First-principles data

methylated amorphous SiO2 (a model of SiOCH), with 2.8 Si-CH3 and 1.4 OH per nm², inhibitor layer of (dimethylamino)trimethylsilane (bound by SiMe3(NMe2) + H* → SiC3H9* + C2H7N), 1.45 nm² cell; HSE06-D3(BJ)//r²SCAN+rVV10 (remark: r2SCAN+rVV10 missed its lab check on layers' densities and losses; another form might fill its gaps; one patch of a glass that a learned potential made; the slab may have a lower form); saturation coverage, until sites run out or further molecules gain over 0.5 eV less than the first: 0.7 molecules per nm²